{"formula": "Pm-3m RuAl(100) on F-43m GaN(100)", "xc": "r²SCAN+rVV10", "shortest interatomic distance across the interface [Å]": 1.93, "interface dipole (ID) [eV]": -2.83}
{"formula": "NbC (100) deposited on BAs (100)", "xc": "r²SCAN+rVV10", "shortest interatomic distance across the interface [Å]": 1.43, "interface dipole (ID) [eV]": -1.13}
{"formula": "Pt (100) deposited on GaSb (100)", "xc": "r²SCAN+rVV10", "shortest interatomic distance across the interface [Å]": 2.44, "interface dipole (ID) [eV]": 0.756}
{"formula": "CrO₂ (101) deposited on VH₂ (111)", "xc": "r²SCAN+rVV10", "shortest interatomic distance across the interface [Å]": 1.78, "contact potential difference Φ(film) − Φ(substrate) [eV]": 1.41}